Co/Ag(111) (single adatom, 3% biaxial compression) | r²SCAN+rVV10 (remark: this method missed its lab check on metal adatoms) | Ead, free-atom reference (negative for exothermic adsorption): -2.464 eV
hydroxylated α-Al2O3(0001), with 15.3 bridging OH per nm², band of the antisymmetric Ru-C stretch of C bonded to O and Ru (mixed with the skeletal bend at Ru bonded to six C and O; one mode per cell) at the reacting site after the step Ru(chd)(CO)3 → Ru(chd)(CO)2* + CO (chd = 1,3-cyclohexadiene), 1.4 nm² cell | PBEsol (remark: the product may have lower forms) | mean length of the bonds involved in the stretch: 1.869 Å
amorphous oxide with a metal composition of In:Ga:Zn = 1:2:1, Zn atom (bonded to 5 O; to 4 O without the defect; 2.87 Å from the defect) at interstitial H (charge +1; as a hydroxyl; nearest metals Ga at 2.4 Å, Ga at 2.5 Å, Zn at 2.9 Å, In at 3.1 Å and Ga at 3.2 Å) | HSE06 on r²SCAN geometries (remark: such values missed their lab check; a learned potential made the glass) | C_Q(⁶⁷Zn): 16.4 MHz
Sn at the coincidence interface of Cu(111) with two sheets of 2H-MoS2, 1 solute per 1.04 nm², 19:12 surface unit cell match, twist angle 6.6°, MoS2 strain -0.2% and -0.2% | r²SCAN+rVV10 (remark: not checked against measurements; an idealized interface, with no sites tried inside the MoS2) | segregation energy at the most stable site, relative to a substitutional site in bulk Cu (negative = favorable segregation): 0.05 eV
vitreous MgAl2O4, one triplet O2 molecule | rev-vdW-DF2 on r²SCAN+rVV10 geometries (remark: not checked against measurements; a learned potential made the glass; the search can miss sites where the gas takes an electron or reacts; for the intact gas, which may also react with the glass; in some cells the gas is partly an ion, which semilocal DFT favours, or some of the gas's spin passes to the glass, or one of the path's saddles is unconfirmed, so the barrier may be too low, or a lower path may be missing, or what the saddle joins is unconfirmed, or another electronic state may be lower, or the top is approximate, as no saddle converged, or the gas reacts beyond the saddle, or the barrier is only a lower bound for its path) | median permeation barrier over 5 cells (highest point on the lowest-barrier path through the glass, relative to the free gas): 3.26 eV | activation energy for diffusion, from the most stable site to the top of the easiest path through the glass (median of 5 cells): 2.52 eV
amorphous oxide with a metal composition of In:Ga:Zn = 4:1:1, O atom (bonded to 3 In and 1 Zn; to 2 In and 1 Zn without the defect; 3.06 Å from the defect) at an O vacancy with one H 4.0 Å away (charge -1; as H on metal; the missing O was bonded to 4 In; the metals nearest to the vacant site are In at 1.7 Å, In at 1.9 Å, In at 2.0 Å, Zn at 3.7 Å and Ga at 3.8 Å) | r²SCAN (remark: such values missed their lab check; a learned potential made the glass; metals trap two of the electrons, and in HSE06 such forms are almost never as stable as charge +1) | ¹⁷O quadrupole coupling C_Q (eQV_zz/h): 3.30 MHz | quadrupolar asymmetry: 0.68
hexagonal SiC (P6_3mc), interstitial sodium at a double Shockley-type stacking fault on (0001), (6,2) in Zhdanov notation,, 4H polytype, Zhdanov notation read towards the Si face, charge state +1 | PBEsol on rescaled r²SCAN geometries (VASP) (remark: not checked against measurements; the roomier sites of the hexagonal layers at the fault's edges weren't tried; uncertain by about 0.01 eV from the potential step across the fault) | guest–fault segregation energy from the favourable side of the polar fault, lowest site near its centre, negative if bound: 1.336 eV
an extra Cl atom in amorphous Ti35Al15N50, mean over cells, most stable site half filled in equilibrium with ideal Cl2 gas | RPBE on rescaled r²SCAN geometries (remark: not checked against measurements; the glass itself settled at a site, which makes this unsure; a cell of the glass isn't fully settled; a most stable site has a host atom moved to another place, and a lower one may have been missed; a site's energy may be too low, if the glass itself settled; a learned potential made the glass) | log10 of the gas pressure in bar at 25 °C: -30.0 | log10 of the gas pressure in bar at 100 °C: -22.1 | log10 of the gas pressure in bar at 400 °C: -8.2
the reaction MoO2(acac)2* → MoO(acac)2* + O* on Mo(110) precovered with 9.1 CO per nm², 1.75 nm² cell, acac: acetylacetonate | harmonic transition-state theory on r²SCAN+rVV10//rev-vdW-DF2 (remark: the same calculation in rev-vdW-DF2 missed its lab check on clean surfaces' barriers; the barrier may be too high, as the path starts above the reactants' lowest state; may be too fast, as any rise to the separated fragments isn't counted) | 200 °C forward rate constant, log10(k/s⁻¹): 4.5 | 300 °C forward rate constant, log10(k/s⁻¹): 5.8 | 400 °C forward rate constant, log10(k/s⁻¹): 6.7 | common logarithm of the reaction probability per surface collision from the gas phase at 300 °C, layer blocking not included: 0.0
Ga-Zn-O in the amorphous phase (Ga:Zn at. ratio 1:5), O atom (bonded to 1 Ga and 3 Zn; 3.52 Å from the defect) at an O vacancy (charge +2; the missing O was bonded to 4 Zn; nearest metals Zn at 1.6 Å, Zn at 1.9 Å, Zn at 2.2 Å, Zn at 2.5 Å and Zn at 3.1 Å) | LAK on r²SCAN geometries (remark: such values missed their lab check; a learned potential made the glass; includes a lasting rearrangement of the glass) | ¹⁷O quadrupole coupling C_Q (eQV_zz/h): -2.27 MHz
OH-terminated α-cristobalite SiO2(101) with 4.9 OH nm⁻² as single silanols, reaction Y-O-H* + AlMe3 → Y-O-AlMe2* + CH4 (next cycle's ligand exchange; following O-H* + YCp3 → O-Y(C5H5)2* + CpH and then O-Y(C5H5)2* + H2O → O-Y(C5H5)(OH)* + CpH and then O-Y(C5H5)(OH)* + H2O → O-Y(OH)2* + CpH; the grafted Y is bonded to three O and one OH of the surface), 1.63 nm² supercell | HSE06-D3(BJ)//r²SCAN+rVV10 with a ωB97M-V cluster correction (remark: not checked against measurements; a surface group had already gained or lost an atom, unlike in the equation; the starting fragment isn't quite the equation's) | adsorption energy prior to reaction (negative values indicate binding): -2.10 eV | E(separated products) − E(separated reactants): -2.42 eV | reaction energy from isolated reactants to adsorbed products (before desorption): -2.50 eV | E_des of the gas-phase product: 0.09 eV
tetragonal (P42/nmc) ZrO2 with La on 6.25% of the cation sites and compensating vacancies on 1.56% of the O sites, clamped to the polar phase's (001) plane at -1% biaxial strain, in its own lowest orientation, one quasi-random Zr30La2O63 cell | r²SCAN+rVV10 (remark: this method missed its lab check) | relative energy with respect to the ferroelectric Pca2_1 film: 1.7 meV per formula unit
adsorbate-free monoclinic WO3(001) surface, ordered monolayer of the carboxylic acid C7HF5O2 (R-COOH → RCOO* + H*, R = pentafluorophenyl, H* on a surface anion), 2-molecule cell, 3.69 molecules/nm² | rev-vdW-DF2 (remark: this kind of calculation missed its lab check; such changes were mostly too negative; protons moved, so the layer isn't quite the equation's product) | coating-induced work function change Δφ from the vacuum level shift under flat-band conditions: -1.00 eV
gaseous NbCl4(NEtMe), name: tetrachloro(ethylmethylamido)niobium | ωB97M-V//ωB97X-D3(BJ) (remark: not checked against measurements; the ion is at best metastable) | ionization energy (adiabatic): 8.42 eV
vitreous GeO2, one HF molecule, at one cell's bottleneck, in a ring of 9 Ge and 9 O atoms, centred 2.08 Å from the nearest atom of the undisturbed glass, closest contact H to O 2.19 Å | transition-state theory on r²SCAN+rVV10 (remark: not checked against measurements; a learned potential made the glass; may hold only below about 10^1 Pa; uncertain by an order of magnitude or more; a real film may be far more permeable) | log10 of that cell's dilute-gas permeability in mol/(m s Pa) at 25 °C: -11.3
reaction Ir(EtCp)(cod)* → Ir(cyclo[CCH2CH2CHCHCH2CH2CH])(EtCp)* + H* on Ir(211) precovered with 1.1 (EtCp) per nm², 1.82 nm² cell, cod: 1,5-cyclooctadiene | optB88-vdW//rev-vdW-DF2 (remark: the same calculation in rev-vdW-DF2 missed its lab check on clean surfaces' barriers; the barrier may be far too high, as the path may not begin at the reactant's lowest pose; the layer rearranges into a higher form than its reference, and a lower one may exist; the search may have missed a lower arrangement of the layer; any barrier to entering the layer is left out) | apparent activation energy relative to the gas-phase reactant: -2.70 eV
aqueous cleavage of the Si-Si bond of SiH(OH)-Si on an edge of a ten-atom silicon cage capped with H, as on a (100) face (a cluster model of silicon), by water (helped by NH3), with 3 extra water molecules treated explicitly, 1 mol L⁻¹ etchant, direct pathway involving no adduct | PBE0-D3(BJ)/SMD//B3LYP-D4 (remark: this method missed its lab check; the change with temperature is unreliable) | lg(k/s⁻¹) per bond from Eyring theory at 80 °C and c(etchant) = 1 mol/L: 5.1
Ga-Zn-O in the amorphous phase (Ga:Zn at. ratio 5:1), O atom (bonded to 2 Ga and 1 Zn; 2.89 Å from the defect) at an O vacancy (charge +2; the missing O was bonded to 3 Ga; nearest metals Ga at 2.0 Å, Ga at 2.1 Å, Ga at 2.7 Å, Ga at 2.9 Å and Ga at 3.3 Å) | HSE06 on r²SCAN geometries (remark: such values missed their lab check; a learned potential made the glass; includes a lasting rearrangement of the glass) | ¹⁷O quadrupole coupling C_Q (eQV_zz/h): 6.25 MHz
In-Zn-O in the amorphous phase (In:Zn at. ratio 1:2), O atom (of a hydroxyl; neighbours Zn at 2.03 Å (which has 5 O), Zn at 2.05 Å (4 O), In at 2.26 Å (6 O); H at 0.969 Å; 0.97 Å from the defect) at interstitial H (charge +1; as a hydroxyl; nearest metals Zn at 2.4 Å, Zn at 2.4 Å, Zn at 2.5 Å, Zn at 2.6 Å and In at 2.8 Å) | LAK ΔSCF on r²SCAN geometries (remark: a learned potential made the glass; without the cell's charged background, about 0.2 eV higher per unit of positive charge) | core-electron binding energy shift ΔCEBE of O 1s from the O mean in the defect-free film: 2.13 eV
monoclinic HfO2, tin at the hafnium position complexed with nitrogen at the oxygen position, charge state +1, at the O site coordinated by 3 Hf at 2.04–2.14 Å | r²SCAN (remark: such values missed their lab check) | initial-state O 1s core-level binding energy shift relative to the pristine crystal for an atom 2.1 Å from the defect center: 2.00 eV | initial-state O 1s core-level binding energy shift relative to the pristine crystal for an atom 2.2 Å from the defect center: 0.13 eV | initial-state O 1s core-level binding energy shift relative to the pristine crystal for an atom 2.3 Å from the defect center: 0.28 eV | initial-state O 1s core-level binding energy shift relative to the pristine crystal for an atom 2.4 Å from the defect center: -0.21 eV | initial-state O 1s core-level binding energy shift relative to the pristine crystal for an atom 2.6 Å from the defect center: 0.42 eV | initial-state O 1s core-level binding energy shift relative to the pristine crystal for an atom 2.7 Å from the defect center: 0.20 eV
orthorhombic Si2CN4 (Aea2), yttrium at the silicon position, Δμ_Y = -5.13 eV, Δμ_Si = -2.98 eV, relative to the elemental phases | r²SCAN with HSE06 band edges (remark: the host itself is unstable; the chemical potentials are unsure; not converged with the cell's size; not checked against measurements) | E_f(q = +2, EF = E_VBM): 2.95 eV | E_f(q = -1, EF = E_VBM): 5.08 eV | ΔHf (EF = E_VBM + Eg/2): 2.20 eV
HfS2 (P-3m1) with Nb replacing 2.08% of the Hf atoms, i.e. 3.1×10²⁰ Nb atoms per cm³, bulk layered crystal, periodic array of neutral dopants, at the undoped r2SCAN+rVV10 lattice, site symmetry 2/m, no spin-orbit coupling | TASK on r²SCAN+rVV10 geometries (remark: not checked against measurements; another form is close in energy, and other methods may prefer it) | calculated first moment of the lowest majority-spin in-gap impurity band above the VBM: 1.01 eV | calculated E_min(IB, majority spin) − E_VBM for the lowest in-gap impurity band: 0.94 eV | calculated lowest spin-majority gap impurity band, upper edge above the VBM: 1.05 eV | occupation of the lowest majority-spin impurity-derived band between the VBM and CBM: 100 % | fraction on Nb of the lowest majority-spin impurity band in the gap: 63 % | weight on atoms neighboring Nb of the lowest majority-spin impurity band in the band gap: 18 %
gaseous ScCl2(NHtBu), name: (tert-butylamido)dichloroscandium | binary-encounter-Bethe (BEB) theory on G0W0 levels//ωB97X-D3(BJ) (remark: not checked against measurements) | electron-impact ionization rate constant (Maxwellian EEDF, Te = 2 eV): 5.1e-16 m³/s | electron-impact ionization rate constant (Maxwellian EEDF, Te = 3 eV): 4.7e-15 m³/s | electron-impact ionization rate constant (Maxwellian EEDF, Te = 5 eV): 3.2e-14 m³/s | electron-impact ionization rate constant (Maxwellian EEDF, Te = 10 eV): 1.7e-13 m³/s
SiO2 on Si(001), Si dangling bond (backed by three Si, a centre of the Pb family) near the interface, 0.9 Å into the Si from interface 1, total charge 0, reaction: Si-F + H2O → Si-OH + HF | HSE06 + transition-state theory with a kT/h prefactor (remark: one path at one site in one model; the products have a lower arrangement; not checked against measurements) | log10 of the ZPE-corrected reverse rate constant in s⁻¹ at 125 °C: 3.4 | log10 of the ZPE-corrected reverse rate constant in s⁻¹ at 400 °C: 7.5